DFT results

amorphous In-Ga-Zn oxide (In:Ga:Zn = 2:1:2), In atom (bonded to 5 O; 3.96 Å from the defect) at an O vacancy holding one H (charge +1; as H on metal; the missing O was bonded to 2 In and 1 Ga; nearest metals In at 2.0 Å, Ga at 2.0 Å, In at 2.1 Å, Ga at 3.2 Å and Zn at 3.6 Å)
functional: r²SCAN
remark: not checked against measurements; a learned potential made the glass; includes a lasting rearrangement of the glass; without the cell's charged background, about 0.2 eV higher per unit of positive charge; with the core hole its sign may differ
initial-state In 1s binding-energy shift (relative to its element's mean in the defect-free film): -0.04 eV
initial-state In 1s binding-energy shift (relative to the same atom without the defect): 0.12 eV

amorphous In-Ga-Zn-O (In:Ga:Zn = 1:3:6), Zn atom (bonded to 4 O; 3.48 Å from the defect) at interstitial H (charge +1; as a hydroxyl; nearest metals Zn at 2.3 Å, Zn at 2.4 Å, Zn at 2.5 Å, Ga at 2.8 Å and Zn at 2.8 Å)
functional: r²SCAN
remark: not checked against measurements; a learned potential made the glass; without the cell's charged background, about 0.2 eV higher per unit of positive charge; with the core hole its sign may differ
initial-state Zn 1s binding-energy shift (relative to its element's mean in the defect-free film): 0.17 eV
initial-state Zn 1s binding-energy shift (relative to the same atom without the defect): 0.09 eV